First-principles data

Task: estimate the PBEsol on r²SCAN+rVV10 geometries result for a zero-bias MIM junction of FE Hf$_{0.5}$Zr$_{0.5}$O$_{2}$(001) (Pca2_1) with W(110) on both sides (8 cation planes thick, ordered alloy, bcc W strained to fit the film, abrupt single-domain model, polarization counted from cubic fluorite, with Ti in place of all the outermost cations at its top interface, polarized toward the top interface) (remark: not checked against measurements).
Answer: out-of-plane electric field in the film (negative if it opposes the polarization) 1.4 MV/cm

Q: What does PBEsol on r²SCAN+rVV10 geometries give for a zero-bias MIM junction of FE Hf$_{0.5}$Zr$_{0.5}$O$_{2}$(111) (Pca2_1) with Ru(0001) on both sides (cation-ordered monodomain film of 6 cation layers, hcp Ru strained to the film lattice, sharp interfaces, P relative to cubic fluorite, top interface with 1/2 excess F per terminal cation, P toward the top electrode) (remark: not checked against measurements)?
A: The out-of-plane electric field in the film (negative if it opposes the polarization) is 1.5 MV/cm.

Q: What does LDA on r²SCAN+rVV10 geometries give for a zero-bias MIM junction of FE Hf$_{0.5}$Zr$_{0.5}$O$_{2}$(001) (Pca2_1) with Mo(110) on both sides (8 cation planes thick, ordered alloy, bcc Mo strained to fit the film, abrupt single-domain model, polarization counted from cubic fluorite, with 1/2 O removed and 1/2 F added for each outermost cation at its top interface, polarized toward the top interface) (remark: not checked against measurements)?
A: The out-of-plane electric field in the film (negative if it opposes the polarization) is -0.8 MV/cm.

Q: What does TASK on r²SCAN+rVV10 geometries give for a short-circuited thin-film capacitor of (001)-oriented P4mm BaTiO$_{3}$ contacted by the RuO$_{2}$ planes of two SrRuO$_{3}$(001) electrodes (t$_{FE}$ = 13 cation layers, BaO-terminated, cubic perovskite SrRuO$_{3}$ strained to the FE lattice, sharp interfaces, single domain) (remark: not checked against measurements; sensitive to spin)?
A: The out-of-plane electric field in the film (negative if it opposes the polarization) is -2.5 MV/cm.